First-principles data

In3AsS3 in Cm by r²SCAN -> effective mass of electrons 0.14 m₀
α-PbO2-type magnesium dihydride, -1.6% uniaxial strain along [010] by TM -> effective mass of electrons 0.55 m₀
cadmium tantalum niobium oxide (Cd4TaNbO9) in P3c1 by GGA-PBEsol -> effective mass of electrons 0.36 m₀
SrAgTeI in P4/nmm by LMBJ -> effective mass of electrons 0.30 m₀
cesium rubidium osmium oxide (CsRbOsO4) in C2 by r²SCAN -> effective mass of electrons 3.33 m₀
MgAl2GeO6 in R3, on the lattice of MgAl2SnO6 by r²SCAN -> effective mass of electrons 0.38 m₀
C6Al2Cl10N2S4 in P-1 by r2SCAN+D3(BJ) (remark: doubtful) -> effective mass of electrons 2.12 m₀
MgTiN2 in R-3m by r2SCAN+D3(BJ) -> effective mass of electrons 0.45 m₀
Sr2FeAsO6 in I4/m, spins ferromagnetic by r²SCAN -> effective mass of electrons 0.59 m₀
Cd2SiGeP3Sb in P1 by GGA-PBEsol -> effective mass of electrons 0.10 m₀
beta-acetonitrile (C2H3N) in Cmc21, at 3 GPa by rVV10 -> effective mass of electrons 0.99 m₀
Cu2TeI6 in R-3 by optB88-vdW (remark: doubtful) -> effective mass of electrons 0.62 m₀